First-principles data

crystal; symmetry; case; functional; remark; result
Rh3BaGe2; No. 191; -; GGA-PBEsol; -; "shear modulus (Hill average) 72.79 GPa; Young's modulus (Hill average) 186.4 GPa; elastic constant C11 219.6 GPa; elastic constant C12 63.70 GPa; elastic constant C13 118.2 GPa; elastic constant C33 265.8 GPa"
SnSi3Ge4; P3m1; -; LDA; without LO-TO splitting; highest zone-center phonon 462 cm⁻¹
RuNbC; No. 156; -; GGA-PBEsol; -; "density of states within about 0.2 eV of the Fermi level 0.739 states/eV per atom; mean Fermi velocity 3.892 10⁵ m/s; shear modulus (Hill average) 63.11 GPa; Young's modulus (Hill average) 174.3 GPa; elastic constant C11 339.7 GPa; elastic constant C12 221.1 GPa"
In4P3Sb; No. 121; -; HSE06; -; calculated smallest direct gap 0.893 eV
PtZrHfSe6; No. 156; -; HSE06+D3(BJ); doubtful: the gap is so narrow that the bands may be crossed or inverted; calculated band gap 0.1 eV
AuCsS; No. 63; -; r2SCAN+rVV10; -; formation energy -0.9 eV per atom
stannite ZnCu2GeTe4; -; -; SevenNet-0 (machine-learned potential); -; volume 28 Å³ per atom
HfBa2Se4; No. 139; -; GGA-PBEsol; -; "elastic constant C13 27.53 GPa; elastic constant C33 103.0 GPa; elastic constant C44 17.47 GPa; Poisson's ratio (Hill average) 0.294; longitudinal speed of sound in a polycrystal 3.826 km/s; transverse speed of sound in a polycrystal 2.067 km/s"
L12 SnPd3; -; -; GGA-PBEsol; -; "longitudinal speed of sound in a polycrystal 4.817 km/s; transverse speed of sound in a polycrystal 2.409 km/s; elastic Debye temperature 321.3 K"
V2WRu; Fm-3m; at 3 GPa; HSE06; -; calculated band gap 0.0 eV
Mg2SrTeO6; No. 148; -; GGA-PBEsol; -; electron effective mass 0.42 electron masses
Fr2SbIBr4; No. 107; -; GGA-PBEsol; -; "hole mass (harmonic mean over directions) 1.875 m_e; shear modulus (Hill average) 5.24 GPa; Young's modulus (Hill average) 13.24 GPa; elastic constant C11 14.53 GPa; elastic constant C12 5.12 GPa"
Ag2ZnGeS4; Pc; -; PET-OMAD-S+D3(BJ) (machine-learned potential); -; volume 20 Å³ per atom
CdMgSe2; No. 115; -3.6% biaxial strain parallel to (001); r²SCAN; -; strain normal to the (001) plane 4.972 %
C6H4ClNO2; No. 1; 1 GPa; r2SCAN+D3(BJ); without LO-TO splitting; highest zone-center phonon 3229 cm⁻¹
Mg2Si3GeO10; No. 2; -; GGA-PBEsol; without LO-TO splitting; highest zone-center phonon 1016 cm⁻¹
SnBe2GeP4; No. 82; -1.5% biaxial strain parallel to (001); HSE06; -; lowest optical phonon at the zone centre (negative if imaginary) 121.2 cm⁻¹
Sn3O4; P21/c; +3.6% biaxial strain in the (100) plane; optB86b-vdW; -; volume 17 Å³ per atom
AlGaIn3N5; No. 160; under biaxial strain of +3% in the (10-10) plane, other dimensions fixed; PET-OMat-S (machine-learned potential); -; "energy relative to the unstrained cell 24.76 meV/atom; mean in-plane stress, positive in tension 8.805 GPa"
Y2SbSe; No. 166; -; LDA; -; lowest optical phonon at the zone centre (negative if imaginary) 129.9 cm⁻¹
GaCuCl4; No. 82; +2% biaxial strain parallel to (001); r²SCAN; -; "lattice constant a 5.568 Å; lattice constant c 9.966 Å; density 2.956 g/cm³; mean distance to the nearest neighbour 2.217 Å; shortest distance from Ga to its first shell of neighbours 2.197 Å; longest distance from Ga to its first shell of neighbours 2.197 Å"
Na2BaSnCl6; R3; on the lattice of Na2SrSnCl6; r²SCAN; -; lowest optical phonon at the zone centre (negative if imaginary) 60.00 cm⁻¹
Al3GaN3P; No. 156; -; rVV10; -; density of states within about 0.2 eV of the Fermi level 0.162 states/eV per atom
ZnMgGeS4; No. 82; -1.2% uniaxial strain parallel to [110]; GGA-PBEsol; -; "lowest optical phonon at the zone centre (negative if imaginary) 100.1 cm⁻¹; mean electronic relative permittivity 5.838; long-wavelength refractive index (mean over directions) 2.416"